| Compound | Symmetry | System | Functional | Remark | Result |
|---|---|---|---|---|---|
| CsAgH2I4 | I422, tetragonal | - | r²SCAN | - | mean electron effective mass 0.28 m_e |
| Fe2Pd3Zn | P4/mmm | - | GGA-PBEsol | - | volume 13.4 Å³/atom |
| In5GaS8 | I-4 | -2% uniaxial strain along [110] | r²SCAN | doubtful: the cell's symmetry or starting geometry may have kept it from a lower structure | lowest optical phonon at the zone centre (negative if imaginary) 25.15 cm⁻¹ |
| InGaS3 | Cmc2_1, orthorhombic | +1.5% biaxial strain in the (010) plane, other dimensions held | r2SCAN+D3(BJ) | - | energy relative to the unstrained cell 4.702 meV/atom; mean in-plane stress, positive in tension 2.176 GPa |